compound; symmetry; system; method; remark; result; expt.
TiV3C2P2; P3m1; -; HSE03+SOC; -; calculated VBM–CBM gap 0.0 eV; -
wurtzite beryllium selenide; -; +3% biaxial strain in the (11-20) plane; r2SCAN; -; mean atomic volume 18 Å³ per atom; -
Rh2PtAl; P4/mmm; -; PBEsol+DMFT; -; "maximum dynamically screened moment of a d shell in the paramagnetic state 0.079 μB; largest unscreened (instantaneous) d-shell local moment 1.221 μB; mass enhancement m*/m 1.117"; -
TiSi4TaC6; P3m1; +2.4% biaxial strain in the (10-10) plane; N12; doubtful: the average over energy may be far from the value at the Fermi level itself, and can even change the other way; electronic density of states near the Fermi level (within about 0.4 eV) 0.192 states/eV per atom; -
HfZrN2; R-3m; -; PBEsol; -; "ρλ figure of merit for basal-plane transport 6.994 10⁻¹⁶ Ω m²; c-axis resistivity scaling figure of merit (ρ0λ) 7.974 10⁻¹⁶ Ω m²; E − E(P63/mmc) 25.92 meV/atom"; -
iron orthotantalate; F222; -; r2SCAN+rVV10; -; max. atomic spin moment ms 3.946 μB; FeTaO4 (P42/mnm): ordered moment 2.96 μB (for Fe, 77 K)
CsRb2InI6; R3; on the lattice of CsRb2YI6; r2SCAN+D3(BJ); -; "direction-averaged optical dielectric constant 2.979; direction-averaged n(0) 1.726"; -
Ru2Si; Fm-3m; -; HSE06; -; mean atomic volume 14 Å³ per atom; -
TaZr2S6; P-3m1; -; r2SCAN+D3(BJ); -; "volumetric mass density 4.764 g/cm3; mean nearest-neighbor separation 2.530 angstrom; unit cell dimension a 3.568 angstrom; lattice parameter c 17.57 angstrom; average S-site bond length (3 nearest neighbors) 2.530 angstrom"; -
MgCd5S2Te4; P3m1; at 6 GPa; HSE06; -; calculated VBM–CBM gap 1.1 eV; -
Mg3CdTeS3; R3m; +0.5% uniaxial strain along [11-20]; PBEsol; -; εs 8; -
Sn2MoSiO6; R3; -; r2SCAN; doubtful: it includes the strain energy of another functional's geometry; ΔEf -2.0 eV per atom; -
Cd3SnSe4; I-42m; +2% uniaxial strain along [100], other dimensions held; LDA; -; "energy relative to the unstrained structure 2.306 meV/atom; uniaxial stress σ (positive in tension) 1.251 GPa"; -
CdZn2S3; I-4m2; -; evGW0@r2SCAN; -; calculated Eg (direct) 3.044 eV; -
CaScTaPt2; I-4m2; -; PET-MAD-S 1.6 (machine-learned potential); without LO-TO splitting; highest optical phonon frequency at Γ 281 cm-1; -
HfSnO4; C2/m; -; HSE06; -; calculated VBM–CBM gap 4.6 eV; -
CdPbSeTe; P3m1; at 3 GPa; r2SCAN+D3(BJ); without LO-TO splitting; highest optical phonon frequency at Γ 184 cm-1; -
CdInGaSe2Te2; C2; -; PBEsol; doubtful; εs 12; -
rocksalt zirconium(IV) carbide; Fm-3m; +3% biaxial strain in the (110) plane; MS2; -; calculated VBM–CBM gap 0.0 eV; -
BaNiRhGe2; I-4m2; -; PBEsol; without LO-TO splitting; highest optical phonon frequency at Γ 272 cm-1; -
CdHgS2; I-42d; +0.5% biaxial strain in the (100) plane; r2SCAN-L; -; mean atomic volume 26 Å³ per atom; -
RuPtAl2; Pmmm; -; r2SCAN; -; "electronic density of states near the Fermi level (within about 0.2 eV) 0.202 states/eV per atom; average vF 8.100 10⁵ m/s; direction-averaged Drude plasma frequency 5.286 eV; product of resistivity and electron mean free path, averaged over directions 15.64 10⁻¹⁶ Ω m²"; -
LaInSi; P6_3/mmc; -; PET-OMat-S (machine-learned potential); -; mean atomic volume 26 Å³ per atom; -
Sc2InN3; Immm; -0.8% biaxial strain in the (010) plane; PET-MAD-S 1.6 (machine-learned potential); -; "energy relative to the unstrained structure 1.734 meV/atom; half-trace of the in-plane stress tensor (compression negative) -3.074 GPa"; -
MgAlInS4; P222; -; TM; -; ΔEf -1.1 eV per atom; -
In4GaAsSb4; Imm2; at 3 GPa; PBEsol; without LO-TO splitting; highest optical phonon frequency at Γ 218 cm-1; -
wolfram; Pm-3n; +0.75% biaxial strain in the (001) plane; spline MEAM (force field); -; "energy relative to the unstrained structure 3.196 meV/atom; half-trace of the in-plane stress tensor (compression negative) 4.246 GPa"; -
LaPd4Au; Cmmm; -; LDA; -; calculated VBM–CBM gap 0.0 eV; -
SnGe3Si6; I-4m2; -1% uniaxial strain along [110]; PBEsol; -; mean atomic volume 22 Å³ per atom; -
Sc2AsPO6; R3m; -; r2SCAN+D3(BJ); without LO-TO splitting; highest optical phonon frequency at Γ 856 cm-1; -
YAlN2; P3m1; -; PET-OMat-S (machine-learned potential); -; ΔEf -1.3 eV per atom; -
Cs2KRbS2; P-4m2; -; r2SCAN; -; mean atomic volume 41 Å³ per atom; -